Computed values

According to PET-OMat-S (machine-learned potential), substitutional Li on the Ru site in B20 ruthenium monosilicide (site fraction 1/16) has a substitution energy of 0.30 eV.
At the HSE06 hybrid DFT level, Ag1 O21 Ti7 Zn6 (R3) (distant pair) shows a calculated widest gap near the Fermi level of 2.364 eV, a calculated gap between filled and empty levels of 1.359 eV, a net spin moment of the cell of 2 μB and a largest spin moment on one atom of 0.778 μB.
At the vdW-DF2 level, Nb substituting for Al in L12 TiAl3 (Pm-3m) (1 in 24) (remark: doubtful: it includes the strain energy of another functional's geometry) shows a substitution energy of 0.00 eV.
At the r2SCAN meta-GGA level, a neutral Ir-site vacancy (site 1 of 3) in Ir5 Ti6 (Cmmm) (periodic cell with 33 atoms) shows a density of states within about 0.4 eV of the Fermi level of 0.774 states/eV per atom.